Relaxed structures from a DFT study of these cases:
- Mo(CO)6 adsorbed on bare WC(0001), ending in W
- the reaction Mo(CO)6 → MoC4O4* + CO* + CO* on bare WC(0001), ending in W
- the reaction Mo(CO)6 → Mo(CO)5* + CO* on bare WC(0001), ending in W

They can include metastable forms and reference structures, such as a clean host or a free molecule. Learned potentials proposed many of the starting structures, and made any amorphous part.

A slab (C42MoO6W48), relaxed in r2SCAN+rVV10 with the first 36 atoms held:
97
Lattice="10.0706 0 0 -5.0353 8.7213 0 0 0 30" pbc="T T F"
W 0 0 6
W 5.035 0 6
W 2.518 1.454 6
W 7.553 1.454 6
W 0 2.907 6
W 5.035 2.907 6
W -2.518 4.361 6
W 2.518 4.361 6
W 0 5.814 6
W 5.035 5.814 6
W -2.518 7.268 6
W 2.518 7.268 6
C 1.678 0 7.416
C 6.714 0 7.416
C -0.839 1.454 7.416
C 4.196 1.454 7.416
C 1.678 2.907 7.416
C 6.714 2.907 7.416
C -0.839 4.361 7.416
C 4.196 4.361 7.416
C -3.357 5.814 7.416
C 1.678 5.814 7.416
C -0.839 7.268 7.416
C 4.196 7.268 7.416
W 0 0 8.833
W 5.035 0 8.833
W 2.518 1.454 8.833
W 7.553 1.454 8.833
W 0 2.907 8.833
W 5.035 2.907 8.833
W -2.518 4.361 8.833
W 2.518 4.361 8.833
W 0 5.814 8.833
W 5.035 5.814 8.833
W -2.518 7.268 8.833
W 2.518 7.268 8.833
C 9.231 1.452 10.249
C 1.681 0.001 10.255
C 6.712 0 10.251
C 4.195 1.456 10.261
C 1.681 2.906 10.254
C 6.714 2.909 10.258
C -0.84 4.36 10.252
C 4.199 4.361 10.26
C -3.357 5.815 10.258
C 1.678 5.812 10.253
C -0.841 7.268 10.252
C 4.196 7.266 10.252
W 2.518 1.457 11.678
W 7.551 1.452 11.663
W 0 2.906 11.66
W 5.038 2.908 11.678
W -2.516 4.359 11.67
W 2.518 4.367 11.67
W -0.001 5.815 11.664
W 5.036 5.814 11.677
W -2.518 7.267 11.67
W 2.515 7.27 11.659
W -0.002 8.718 11.665
W 5.034 8.718 11.663
C 1.68 0.002 13.104
C 4.201 1.437 13.127
C 9.224 1.448 13.087
C 1.669 2.922 13.077
C 6.749 2.913 13.107
C -0.85 4.359 13.088
C 4.194 4.363 13.12
C -3.353 5.808 13.135
C 1.676 5.828 13.105
C -0.847 7.271 13.095
C 4.174 7.281 13.078
C 1.676 8.698 13.097
W 10.046 0 14.437
W 7.586 1.416 14.44
W 0.001 2.898 14.438
W -0.05 5.792 14.431
W 2.442 1.433 14.544
W 5.088 2.814 14.508
W -2.482 4.346 14.527
W 2.471 4.377 14.494
W 5.05 5.827 14.492
W -2.492 7.276 14.487
W 2.53 7.266 14.501
W 0.04 8.7 14.481
C 5.919 4.667 16.034
C 2.384 0.148 16.072
C 5.245 1.575 16.074
C 2.826 5.728 16.221
O 7.008 4.386 16.615
O 2.451 6.847 16.637
Mo 3.914 4.061 16.702
O 5.288 0.599 16.795
O -2.645 7.881 16.774
C 2.548 3.08 17.885
C 4.314 5.351 18.198
O 1.772 2.599 18.57
O 4.505 6.137 19.002
